First-principles data

| compound | symmetry | functional | result |
|---|---|---|---|
| monoclinic ordered Zn0.5Hg0.5Te | Cm, no. 8 | DFT (PBEsol) | cell parameter a 7.678 Å; cell parameter along the b axis 4.441 Å; lattice constant c 14.68 Å; crystallographic density Dx 6.914 g cm⁻³; average nearest-neighbor distance 2.701 Å; avg. distance from Zn to its 4 NNs 2.674 Å |
| monoclinic Ga3Al3N5P | Pm, no. 6 | r2SCAN meta-GGA | cell parameter a 5.623 Å; cell parameter along the b axis 3.257 Å; lattice constant c 8.005 Å |